Within DFT-r2SCAN, CaCu3Zn2 (P6/mmm, No. 191) is found to have an electrons per atom (filled shells, Cu 3d) of 9.8, a band centre from the Fermi level (filled shells, Cu 3d) of -3.15 eV, an electrons per atom (filled shells, Zn 3d) of 10 and a band centre from the Fermi level (filled shells, Zn 3d) of -7.56 eV.

Pd4Zn3Al2 (C2/m, No. 12) was studied in DFT-r2SCAN, where its permittivity at 633 nm (ε1) equals -10 and its permittivity at 633 nm (ε2) equals 9.9.

Within DFT-r2SCAN, La6CN3F2 (C2/m, No. 12) is found to have a states at the Fermi level per eV per atom of its element (La 5d) of 0.51, a states at the Fermi level per eV per atom of its element (La 4f) of 0.078, a states at the Fermi level per eV per atom of its element (C 2p) of 0.16, a states at the Fermi level per eV per atom of its element (N 2p) of 0.040 and a states at the Fermi level per eV per atom of its element (F 2p) of 0.022.

Sc2PdGe (P21/m, No. 11) was studied in DFT-r2SCAN, where its states at the Fermi level equals 0.17 per eV per atom.

Within DFT-r2SCAN, Co4Ga3Ge (R3, No. 146) is found to have a site moments (Ga) of -0.04 μB and a site moments (Ge) of -0.03 μB.

MgTiF5 (C2/c) was studied in r2SCAN+U, where its mean Bader basin volume (Mg) equals 4.8 Å³, its mean Bader basin volume (Ti) equals 8.3 Å³ and its mean Bader basin volume (F) equals 15.1 Å³.

Sc2Fe (C2/m, No. 12) was studied in DFT-r2SCAN, where its resistivity times mean free path along worst axis equals 42.5 ×10⁻¹⁶ Ω m².

Ba3In4Bi2 (C2/m, No. 12) was studied in r2SCAN+rVV10, where its sunlight absorbed by an opaque piece equals 50 %, its daylight through a 10 nm film equals 21 %, its width of hyperbolic range equals 0.00 eV and its mean interband ε2 from 800 to 2500 nm equals 19.